Simulation summary

According to TASK, a near-interface Si vacancy in SiO2/Si(111) (1.9 Å into the Si from interface 1, at a site bonded to 4 Si) (remark: one site in one model; a nearby site is lower; a lower state of another sort isn't counted; the carrier is trapped on other atoms nearby; the same calculation in HSE06 missed its lab check) has a 0/-2 CTL with respect to the VBM of Si of 0.87 eV.
At the r²SCAN level, (Si2O)≡Si• + S near the interface of HfO2/SiO2 on Si(001) (0.6 Å into the Si from interface 1, the upper (001) face of Si against SiO2) (remark: one site in one model; a lower structure may be missing; the passivant also bonds to other atoms; its rebonding leaves an atom further out short of a bond; the same calculation in HSE06 missed its lab check) shows a 0/-1 CTL with respect to the VBM of Si of 0.22 eV.
At the TASK level, nitrogen vacancy near the Si2N2O/Si(001) interface (2.4 Å into the amorphous Si2N2O from interface 1, at a site bonded to 3 Si) (remark: one site in one model; the defect moves or rebonds away from this site; the same calculation in HSE06 missed its lab check) shows a +1/-1 CTL with respect to the VBM of Si of 0.98 eV.
According to HISS, a Si vacancy decorated with 2 H atoms near the interface of Si4O5N2 on Si(001) (3.4 Å into the Si from interface 1) (remark: one site in one model; the same calculation in HSE06 missed its lab check) has a +1/0 CTL with respect to the VBM of Si of 0.14 eV and a 0/-1 CTL with respect to the VBM of Si of 1.12 eV.
According to r²SCAN, a missing nitrogen atom with 2 added hydrogen atoms near the Si(001)/Si3N4 interface (0.3 Å into the amorphous Si3N4 from interface 1) (remark: one site in one model; one charge is only metastable; the passivant doesn't stay bonded at the defect; the same calculation in HSE06 missed its lab check) has a +2/+1 CTL with respect to the VBM of Si of -1.32 eV.
At the HISS level, an O vacancy near an interface of the Hf0.5Zr0.5O2/SiO2/Si(001) stack (3.6 Å into the amorphous Hf0.5Zr0.5O2 from interface 2, the first interface of SiO2 with Hf0.5Zr0.5O2, at a site bonded to 1 Hf + 3 Zr) (remark: one site in one model; a metastable level in HSE06; a nearby site is lower; a lower state of another sort isn't counted; the same calculation in HSE06 missed its lab check) shows a +1/0 CTL with respect to the VBM of Si of 0.84 eV.
According to r²SCAN, O_i near the interfaces of ZrO2 with a SiO2 interlayer on Si(001) (0.9 Å into the amorphous SiO2 from interface 1, the upper (001) face of Si against SiO2, bonded to 2 Si at charge +1, bonded to 2 Si at charge -2) (remark: one site in one model; a metastable level in HSE06; its rebonding leaves an atom further out short of a bond; the defect moves or rebonds away from this site; not converged with the cell's size; the same calculation in HSE06 missed its lab check) has a 0/-1 CTL with respect to the VBM of Si of 0.58 eV.
According to TASK, interstitial O near the HfO2/Si(001) interface (0.7 Å into the Si from interface 1, the upper (001) face of Si against HfO2, bonded to 2 Si at charge 0, bonded to 1 Hf + 2 Si at charge -2) (remark: one site in one model; one charge is only metastable; the same calculation in HSE06 missed its lab check) has a 0/-2 CTL with respect to the VBM of Si of 1.35 eV.
According to TASK, oxygen vacancy near the Al2O3/Si(001) interface (6.7 Å into the amorphous Al2O3 from interface 2, the lower (001) face of Si against Al2O3, at a site bonded to 3 Al) (remark: one site in one model; the same calculation in HSE06 missed its lab check) has a +1/0 CTL with respect to the VBM of Si of 0.99 eV.